First-principles data

crystal  space group  method  result
orthorhombic TaLaO4  -  WC  computed direct gap E_g,dir 3.562 eV
lithium manganese tin fluoride LiMnSn2F11  C2/m, no. 12  PBE+U  unit-cell edge length a 8.990 Å; lattice parameter b 6.705 Å; lattice parameter c 7.894 Å; lattice angle β of the conventional cell 116.8 deg
indium gallium aluminum antimonide InGaAlSb3  Imm2, no. 44  HSE06@PBE  computed direct gap E_g,dir 0.876 eV
nickeline (NiAs)  P63/mmc  MS2  average DOS within approximately ±0.2 eV of the Fermi level 0.460 states/eV per atom